crystal; space group; system; functional; remark; result
Al3NiPtIr; P4mm, no. 99; neutral vacancy on the Al sublattice (VAl) (next to 6 Al, 4 Ir and 4 Ni), 24-atom simulation cell; DFT (PBEsol); -; DOS within ~0.4 eV of EF 0.385 states/eV per atom
Fe4MgLiO8; F-43m, no. 216; -; DFT (r2SCAN); not the ground state; "DOS within ~0.4 eV of EF 0.312 states/eV per atom; DOS spin polarization near EF 80.60 %; highest spin moment of any atom 4.002 Bohr magnetons"